We ran optB88-vdW//r2SCAN+rVV10 on the reaction 2 PC6H6O3* → PC6H6O2* + PC6H5O3* + HO* at a full inhibitor layer of phenylphosphonic acid (bound by PhPO3H2 → PC6H6O3* + ½ H2; 4.5 per nm²) on bare TiN(100) (1.78 nm² cell) (remark: r2SCAN+rVV10 missed its lab check on layers' densities and losses; a higher saddle may lie on the way; other bonds change too) and found that its activation barrier is 1.64 eV.

We ran RPBE//r2SCAN+rVV10 on the reaction HfCp(NMe2)3 → C11H22HfN3* + H* (by C-H scission, on the surface's metal atoms; HfCp(NMe2)3 = (cyclopentadienyl)tris(dimethylamido)hafnium) on Ru(0001), with a quarter layer of O in hcp hollows (2×2) (1.01 nm² cell) (remark: r2SCAN+rVV10 missed its lab check on barriers; crowded by its periodic images; the adsorbed molecule has a nearly broken bond) and found that its activation energy from the adsorbed state is 0.29 eV.